Calculated properties

trigonal Sr$_3$P$_2$ (space group P$\bar{3}$m1, no. 164) was studied in r2SCANh, where its theoretical band gap equals 2.02 eV.
hexagonal V$_4$CN$_3$ (space group P6$_3$/mmc, no. 194) was studied in DFT (r2SCAN), where its theoretical band gap equals 0.00 eV.
Within HSEsol, trigonal RbAs (space group P3$_1$21, no. 152) is found to have a theoretical band gap of 1.75 eV.
Within hybrid DFT (HSE06), monoclinic CsLiPbO$_3$ (space group P2$_1$/m, no. 11) is found to have a theoretical band gap of 2.78 eV.
RbAuTiTe3 (space group P21/m) was studied in hybrid DFT (HSE06), where its theoretical band gap equals 0.37 eV.
Within hybrid DFT (HSE06), monoclinic IrTeBr (space group C2/m, no. 12) is found to have a theoretical band gap of 1.50 eV.
Within r2SCAN+D4, MoTe2 (space group P3m1) is found to have a theoretical band gap of 0.00 eV. In experiments on MoTe2 (2H), the band gap is 1.0 eV (bulk, approximate value).
Within hybrid DFT (HSE06), Cs2ThI3Cl3 (space group R3) is found to have a theoretical band gap of 4.76 eV.
Within r2SCAN+rVV10, orthorhombic Cs$_2$CoAs$_2$ (space group Amm2, no. 38) is found to have a theoretical band gap of 0.23 eV.
monoclinic LiYO$_2$ (space group P2$_1$/c, no. 14) was studied in DFT-PBEsol, where its theoretical band gap equals 3.87 eV.
Within DFT (r2SCAN), orthorhombic RbSrBr$_3$ (space group Pnma, no. 62) is found to have a theoretical band gap of 5.25 eV.
Within r2SCAN+U, monoclinic FeNbO$_4$ (space group C2/m, no. 12) is found to have a theoretical band gap of 2.71 eV. Experiment gives FeNbO4 (phase not stated) a band gap of 2.05 eV (indirect, photoelectrolysis quantum efficiency).